DFT results

| crystal | space group | functional | ΔE$_{f}$ [eV/atom] |
|---|---|---|---|
| SrTiPt | P4/nmm, #129 | r2SCAN | -0.72 |
| KBeTiS$_{3}$ | Cmcm, #63 | r2SCAN | -1.46 |
| TiFeGa$_{2}$ | P4/mmm, #123 | r2SCAN | -0.36 |
| Fe3Co4Al | P4/mmm | r2SCAN | -0.31 |
| C$_{16}$H$_{12}$ClNOS | P$\bar{1}$, #2 | r²SCAN+rVV10 | -0.05 |
| Sc3BSb | Pm-3m | r2SCAN | -0.75 |
| Ba$_{6}$AuZn$_{5}$ | Cmmm, #65 | r2SCAN | -0.25 |
| Nb3Ag2 | I4/mmm | r2SCAN | 0.11 |
| TmAlCO | P63mc | r2SCAN | -1.94 |
| Y$_{13}$Mg$_{2}$ | P$\bar{1}$, #2 | r2SCAN | 0.03 |
| C16H10BrNO3 | P-1 | r²SCAN+rVV10 | -0.15 |
| YScSb$_{2}$ | P4/mmm, #123 | r²SCAN+rVV10 | -1.23 |
| YAu$_{4}$Ge$_{2}$ | Cmmm, #65 | r2SCAN | -0.36 |
| Ba$_{2}$ZnGa$_{4}$Al$_{3}$ | P$\bar{4}$m2, #115 | r2SCAN | -0.41 |
| Cs2Ga2P2S9 | Pmn21 | r²SCAN+rVV10 | -0.86 |
| Tm$_{10}$Mn$_{13}$C$_{18}$ | I$\bar{4}$3m, #217 | r2SCAN | -0.40 |
| ScTiCo$_{2}$ | P4/mmm, #123 | r2SCAN | -0.34 |
| CuInGa$_{4}$Se$_{8}$ | P$\bar{4}$2m, #111 | r²SCAN+rVV10 | -0.65 |
| MoNi$_{6}$Al | P4/mmm, #123 | r2SCAN | -0.22 |
| Nd$_{3}$Ni$_{2}$Sn$_{7}$ | Cmmm, #65 | r2SCAN | -0.61 |
| strontium magnesium fluoride (SrMgF$_{4}$) | Cmc2$_{1}$, #36 | r2SCAN | -4.02 |
| Hg3Br5F | P-1 | r²SCAN+rVV10 | -0.68 |
| Sc$_{2}$Se | Cmcm, #63 | r2SCAN | -1.16 |
| V$_{5}$MoMn$_{4}$ | P4/mmm, #123 | r2SCAN | -0.19 |